First-principles data

At the HSE06 on r2SCAN geometries level, a Zn atom (bonded to 4 O at 1.94 to 2.14 Å) (the higher in coupling of 2 such) in amorphous 1:1:2 indium-gallium-zinc oxide (defect-free, melt-quenched sample 7) (remark: such values missed their lab check; a learned potential made the glass) shows a ⁶⁷Zn NQCC (C_Q) of 25.3 MHz.